Simulation summary

Task: estimate the binary-encounter-Bethe (BEB) theory on Hartree-Fock orbitals with an ωB97M-V threshold result for gaseous Pt(CO)2(NMe3) (name: dicarbonyl(trimethylamine)platinum) (remark: not checked against measurements).
Answer: k_iz (Maxwellian, T_e = 2 eV) 6.9e-16 m³/s, k_iz (Maxwellian, T_e = 3 eV) 4.6e-15 m³/s, k_iz (Maxwellian, T_e = 5 eV) 2.7e-14 m³/s and k_iz (Maxwellian, T_e = 10 eV) 1.4e-13 m³/s